Simulation summary

1. gallium nitride (GaN), Ca–F defect pair (Ca_Ga–Fᵢ), charge -1, C1 symmetry, local vibrational mode: the 6th highest of 9, in a phonon gap: r2SCAN meta-GGA share of the mode's kinetic energy (on an N 2.27 Å from the defect's F) 0.62, share of the mode's kinetic energy (on the defect's F) 0.16, share of the mode's kinetic energy (on a Ca 2.18 Å from the defect's F) 0.06, share of the mode's kinetic energy (on an N 2.36 Å from the defect's F) 0.03
2. hexagonal Ru (space group P6₃/mmc, #194), randomly distributed substitutional Ga on Ru sites, 3.1 per 100 lattice sites, atoms at rest, averaged over directions: LDA + Kubo-Greenwood on PBEsol geometries residual resistivity 20.2 μΩ cm, residual resistivity per defect concentration 6.5 μΩ cm per % of sites
3. β-phase Si₃N₄(0001), clean and reconstructed, one impact of a neutral 25 eV Br atom, incident along the normal, on a line that passes 1.78 Å from N 0.8 Å below the top and 0.46 Å from Si 1.9 Å below the top, slab at 0 K, depths below the host's highest atom, negative above it: r2SCAN molecular dynamics (remark: one trajectory, not a mean) kinetic energy of the projectile (at 1.2 fs) 25.28 eV, kinetic energy of the projectile (at 9.2 fs) 25.51 eV, kinetic energy of the projectile (at 17.2 fs) 25.62 eV, kinetic energy of the projectile (at 25.2 fs) 24.06 eV, kinetic energy of the projectile (at 34.8 fs) 14.89 eV, kinetic energy of the projectile (at 37.4 fs) 10.54 eV
4. gas-phase abstraction Al(CH3CH(CH3)O)(CH3)2 + Br → Al(CH3CH(CH3)O)(CH2)(CH3) + HBr: PW6B95-D3(BJ)//ωB97X-D3(BJ) (remark: the same calculation in ωB97M-V missed its lab check on activation energies; the saddle lies below the separated products) activation enthalpy at 298 K (from separated reactants, doublet path) 30.6 kJ/mol